Calculated properties

monoclinic TaNb3BC3 (space group Cm) was studied in DFT (PBEsol), where its transverse speed of sound in a polycrystal equals 3.916 km/s and its elastic Debye temperature equals 588.0 K.

Within DFT (r2SCAN), cubic Sc6Ga2C (space group Fm-3m) (on the lattice of Sc6Ga2O) is found to have a calculated band gap of 0.00 eV.

rhombohedral CaScSe2 (space group R-3m) was studied in DFT (LDA), where its density of states within about 0.2 eV of the Fermi level equals 0.500 states/eV per atom and its mean Fermi velocity equals 4.527 10⁵ m/s.

orthorhombic ordered YPdCd0.5Hg0.5Ge2 (space group C222) was studied in DFT (r2SCAN), where its volume equals 19.6 Å³ per atom.

LiBiTi2O6 (space group P4mm) was studied in r²SCAN+D3(BJ)-ATM (remark: doubtful), where its mean electron mass equals 1.05 electron masses.

monoclinic lanthanum yttrium oxide (LaYO3) (space group P2/m) was studied in DFT (r2SCAN), where its lattice constant a equals 6.006 Å, its lattice constant b equals 3.818 Å, its lattice constant c equals 6.570 Å, its density equals 6.081 g/cm³, its mean distance to the nearest neighbour equals 2.313 Å and its β of the conventional cell equals 90.70 °.

Within r²SCAN+rVV10, Ti3MoRh2 (space group P4/mmm) is found to have a density of states within about 0.2 eV of the Fermi level of 0.628 states/eV per atom.

As measured, unstrained Sb (amorphous) has a band gap of 0.1 eV. gray antimony (Sb) (-1.5% biaxial strain in the (10-10) plane) was studied in WC, where its calculated band gap equals 0.00 eV.

Hf2SiAsTe2 (space group P-4m2) was studied in vdW-DF2, where its density of states within about 0.4 eV of the Fermi level equals 0.259 states/eV per atom.

Within GAM, Hf3VC4 (space group Pm-3m) is found to have a volume of 11.6 Å³ per atom.

tetragonal NaLiCdSnTe4 (space group I-4) was studied in DD-r²SCANH, where its calculated band gap equals 2.56 eV.

Within hybrid DFT (HSE06), tetragonal AuBiF4 (space group I41/amd) is found to have a mean electron mass of 1.71 electron masses.

Within hybrid DFT (HSE06), tetragonal HfAu2Ga (space group P4/mmm) is found to have a calculated band gap of 0.00 eV.

tetragonal LiCa2PSe (space group P4/mmm) (-4.5% biaxial strain in the (001) plane) was studied in LAK, where its energy relative to the unstrained cell equals 52.37 meV/atom and its mean in-plane stress, positive in tension equals -7.640 GPa.

tetragonal Ta4Nb4NiPd3 (space group I4mm) (at 3 GPa) was studied in DFT (r2SCAN), where its density of states within about 0.4 eV of the Fermi level equals 0.743 states/eV per atom.

hexagonal ZrPd2Mg (space group P63/mmc) was studied in optB86b-vdW, where its energy of formation equals -0.65 eV per atom.

Within DD-PBE0, rhombohedral ordered Mg0.5Hg0.5S (space group R-3m) is found to have a calculated band gap of 2.72 eV.

tetragonal VPd2Pt (space group P4/mmm) (-2.4% biaxial strain in the (100) plane) was studied in DFT (PBEsol), where its net moment equals 0.30 μB per atom.

monoclinic V2CP2 (space group C2/m) was studied in HSE06+D3(BJ), where its volume equals 10.7 Å³ per atom.

trigonal GaB3As3Bi (space group P3m1) was studied in PET-OMAD-S (machine-learned potential), where its elastic constant C44 equals 51.03 GPa, its Poisson's ratio (Hill average) equals 0.258, its longitudinal speed of sound in a polycrystal equals 5.286 km/s, its transverse speed of sound in a polycrystal equals 3.018 km/s and its elastic Debye temperature equals 385.6 K.

tetragonal AuAlTe2 (space group I-42d) (on the lattice of AuGaTe2) was studied in hybrid DFT (HSE06), where its calculated band gap equals 1.14 eV.

CuSnSb (space group Pmn21) was studied in DFT (PBEsol), where its lowest optical phonon at the zone centre (negative if imaginary) equals 52.81 cm⁻¹, its electron-phonon coupling constant λ equals 0.552 and its electrons' mean free path at 300 K equals 7.742 nm.

Within DFT (r2SCAN), trigonal ordered Cs3TeSe0.5S0.5 (space group P3) (on the lattice of Fr6Te2SeS) (remark: without LO-TO splitting) is found to have a top optical phonon of 364 cm⁻¹.

Within SevenNet-l3i5+D3(BJ) (machine-learned potential), rhombohedral SrVF6 (space group R-3m) (+1% biaxial strain in the (11-20) plane) (remark: without LO-TO splitting) is found to have a top optical phonon of 580 cm⁻¹.

Experimentally, unstrained MnNi3 (ordered fcc, Pm-3m) has a band gap of 0 eV (metallic, no gap). L12 MnNi3 (space group Pm-3m) (+2% uniaxial strain along [001], other dimensions held) was studied in hybrid DFT (HSE06), where its calculated band gap equals 0.00 eV.

trigonal ScAu2AgGa2 (space group P-3m1) was studied in DFT (r2SCAN), where its volume equals 17.7 Å³ per atom.

Within HSEsol, trigonal ordered Hg0.25Zn0.75S0.5Te0.5 (space group P3m1) is found to have a volume of 24.8 Å³ per atom.

Within HISS, Mg2CdSc6In3 (space group C2/m) is found to have a density of states within about 0.4 eV of the Fermi level of 0.480 states/eV per atom.

Y3ScS4 (space group Pm-3m) was studied in DFT (r2SCAN) (remark: doubtful: it includes the strain energy of another functional's geometry), where its energy of mixing from YS and ScS in the Fm-3m structure equals 26.52 meV/atom.

rhombohedral Sc3Al2AgSe8 (space group R3m) was studied in hybrid DFT (HSE06), where its lattice constant a equals 7.779 Å, its lattice constant c equals 19.15 Å, its density equals 4.610 g/cm³ and its mean distance to the nearest neighbour equals 2.511 Å.

Pb2AlTaO6 (space group Pmm2) was studied in DFT (PBEsol), where its energy of formation equals -2.31 eV per atom.

Within DFT (PBEsol), tetragonal MnFe2CuN (space group P4/mmm) is found to have a density of states within about 0.2 eV of the Fermi level of 1.049 states/eV per atom, a spin polarisation near the Fermi level of -44.79 %, a shear modulus (Hill average) of 84.11 GPa, a Young's modulus (Hill average) of 224.0 GPa, an elastic constant C11 of 333.2 GPa and an elastic constant C12 of 167.7 GPa.